DFT results

HSE12s predicts that a 2D sheet of ordered In₀.₅Ga₀.₅Se in No. 51 (1 layer) has a calculated band gap of 2.50 eV.